Calculated properties

Mg3NiO8 (space group R-3) | r2SCAN+U | compression modulus 152 GPa
WBa4N4 (space group C2/c) | r²SCAN | ΔE_f -0.9 eV atom⁻¹
Ga4Mn3(101) (space group C2/m) | r²SCAN | workfunction 4.4 eV
GdBS3 (space group Pna2_1) | r²SCAN | maximum local moment m_max 6.98 μB | volume magnetization μ_0M 0.00 T | ferromagnetic stabilization energy relative to the lowest competing magnetic order -1 meV per magnetic atom